Crystal	Space group	Case	observed	Method	Remark	Result
BeP2	C2/c, monoclinic	Be-site vacancy (VBe), 8f site at (0.08, 0.19, 0.08)	-	r²SCAN with HSE06 band edges	further charges may be stable	transition level above valence band (-1/-2) 1.47 eV; transition level below conduction band (-1/-2) 0.08 eV
YAgMgF6	P4_2nm, tetragonal	substitutional Zr on the Y site (ZrY)	-	HSE06	-	transition level above valence band (+1/0) 4.10 eV; transition level below conduction band (+1/0) 0.83 eV; transition level above valence band (0/-1) 4.65 eV; transition level below conduction band (0/-1) 0.28 eV
LaAgOTe	P4/nmm, tetragonal	antisite La on the Ag sublattice (LaAg)	-	HSE06	-	transition level above valence band (-1/-2) 1.77 eV; transition level below conduction band (-1/-2) 0.63 eV; transition level above valence band (-2/-3) 2.15 eV; transition level below conduction band (-2/-3) 0.25 eV; transition level above valence band (-3/-4) 2.22 eV; transition level below conduction band (-3/-4) 0.18 eV
ordered Mg0.2Cd0.8Se	I-4, tetragonal	antisite Se on the Cd sublattice (SeCd)	-	r²SCAN+rVV10 with HSE06 band edges	-	transition level above valence band (-1/-2) 1.76 eV; transition level below conduction band (-1/-2) 0.18 eV
TiSnO4	I4_1md, tetragonal	native O interstitial (O_i)	-	r²SCAN with HSE06 band edges	further charges may be stable	transition level above valence band (0/-2) 2.30 eV; transition level below conduction band (0/-2) 1.13 eV
BaIn2O4	P21/c	In on Ba's site, site 4e at 0.25 0.74 0.31	-	r²SCAN with HSE06 band edges	-	transition level above valence band (+1/0) 2.70 eV; transition level below conduction band (+1/0) 0.01 eV
CuMgVO4	Cmcm, orthorhombic	antisite vanadium on the Mg sublattice	-	HSE06	further charges may be stable	transition level above valence band (+1/0) 1.49 eV; transition level below conduction band (+1/0) 1.15 eV; transition level above valence band (0/-1) 2.41 eV; transition level below conduction band (0/-1) 0.23 eV
27R-SiC	R3m, rhombohedral	substitutional N on the C site (NC), Wyckoff site 3a, x = 0, y = 0, z = 0.47	SiC (27R, R3m): defect level below the conduction band 0.03 eV (single crystal, for N, donor, thermal ionization energy at nitrogen concentration about 3e18 cm-3)	r²SCAN with HSE06 band edges	-	transition level above valence band (+1/0) 2.86 eV; transition level below conduction band (+1/0) 0.06 eV
Cu2O	Pn-3m, cubic	Cu-site vacancy complexed with substitutional N on the O site (VCu–NO)	-	HSE06	-	transition level above valence band (0/-1) 0.51 eV; transition level below conduction band (0/-1) 1.53 eV
Li4SeO5	C2/c	interstitial H	-	HSE06	-	transition level above valence band (+1/0) 3.41 eV; transition level below conduction band (+1/0) 1.40 eV; transition level above valence band (0/-1) 3.70 eV; transition level below conduction band (0/-1) 1.10 eV
HgBeS2	I-42d, tetragonal	substitutional La on the Hg site (LaHg)	-	HSE06	further charges may be stable	transition level above valence band (+1/0) 2.48 eV; transition level below conduction band (+1/0) 0.02 eV; transition level above valence band (0/-1) 2.48 eV; transition level below conduction band (0/-1) 0.01 eV
HfO2	Pca2_1, orthorhombic	O-site vacancy complexed with substitutional F on the O site (VO–FO)	-	r²SCAN	-	transition level above valence band (+3/+2) 2.85 eV; transition level above valence band (+2/+1) 2.98 eV; transition level above valence band (+1/0) 4.22 eV; transition level above valence band (0/-1) 4.47 eV; transition level above valence band (-1/-3) 4.51 eV